Computed values

With r²SCAN+rVV10, we obtain for a (112)-oriented surface of Cu2MgSnTe4 in I-42m (remark: may be polar) a surface energy σ of 0.49 J m-2.

With DFT (r2SCAN), we obtain for a (150)-oriented surface of BaCuSn2 in Cmcm a surface energy σ of 0.62 J m-2.

With DFT (r2SCAN), we obtain for a (10-10)-oriented surface of Ba3In in P6_3/m a surface energy σ of 0.42 J m-2.

With DFT (r2SCAN), we obtain for a (110)-oriented surface of Zn2Ge3O8 in P4_332 a surface energy σ of 1.24 J m-2.

Calculations on a (01-18)-oriented surface of ordered Sr0.25Ca0.75O in R-3m with DFT (r2SCAN) yield a surface energy σ of 0.71 J m-2.

Calculations on a (103)-oriented surface of Zr5Cd3 in P4/mmm with DFT (r2SCAN) yield a surface energy σ of 1.59 J m-2.

Calculations on the (100) surface of In2TeS4 in I4/m with DFT (r2SCAN) yield a surface energy σ of 0.24 J m-2.

Calculations on a (112)-oriented surface of stannite Cu2HgGeTe4 in I-42m with r²SCAN+rVV10 yield a surface energy σ of 0.48 J m-2.

With DFT (r2SCAN), we obtain for the (10-12) surface of Mg3Pd in P63/mmc a surface energy σ of 0.94 J m-2.

With DFT (r2SCAN), we obtain for a (-111)-oriented surface of TlTeS in P1 a surface energy σ of 0.15 J m-2.

Calculations on the (211) surface of PdSb2 in Pa-3 with DFT (r2SCAN) yield a surface energy σ of 0.83 J m-2.

Calculations on a (10-14)-oriented surface of AgScS2 in R3m with r²SCAN+rVV10 (remark: may be polar) yield a surface energy σ of 0.73 J m-2.

With DFT (r2SCAN), we obtain for a (10-11)-oriented surface of copper barium tin selenide in P3_121 (remark: may be polar) a surface energy σ of 0.43 J m-2.

Calculations on a (10-12)-oriented surface of Ba2CrNbO6 in P6_3/mmc with r²SCAN+U (remark: perhaps lowered by a distortion) yield a surface energy σ of 1.37 J m-2.

Calculations on a (011)-oriented surface of YMg4Pd in Cmcm with DFT (r2SCAN) yield a surface energy σ of 0.95 J m-2.

Calculations on the (001) surface of Sc5O7 in C2/m with DFT (r2SCAN) yield a surface energy σ of 1.29 J m-2.